Formula; Symmetry; Case; Functional; Remark; ⁶⁷Zn Fermi contact parameter a [MHz]; Axial component (A∥ − A_iso)/2 of the ⁶⁷Zn hyperfine tensor [MHz]
ZnO (zinc oxide); -; pair made of substitutional S on the O site and substitutional S on the O site (S_O–S_O), charge +1, spin 1/2, about Cs symmetry, nucleus: Zn with 3 O at 1.93 to 1.94 Å and 1 S at 2.34 Å, 2.34 Å from the atom with the most spin, mean of 2 alike; HSE; "this charge is never the stable one; the isotropic part lacks core polarization"; -6.70; 4.46
AlN (aluminum nitride); -; pair made of substitutional Hf on the Al site and substitutional Zn on the Al site (Hf_Al–Zn_Al), charge -1, spin 1/2, about Cs symmetry, nucleus: Zn with 4 N at 2.00 to 2.05 Å, part of the defect, 3.05 Å from the atom with the most spin; PBEsol on HSE06 geometries; the isotropic part lacks core polarization; -1.52; 0.10
InGaZnO4 (indium gallium zinc oxide); P2/m, no. 10; pair made of a Zn-on-Ga antisite defect and a vacant O site (Zn_Ga–Va_O), Ga and Zn ordered in rows, charge 0, spin 1/2, on the O site with 2 Ga and 2 Zn at a mean 1.99 Å, about Cs symmetry, nucleus: Zn with 4 O at 1.97 to 2.21 Å, with the most spin, mean of 2 alike; PBEsol on HSE06 geometries; "this charge is never the stable one; the isotropic part lacks core polarization"; 153; 5.11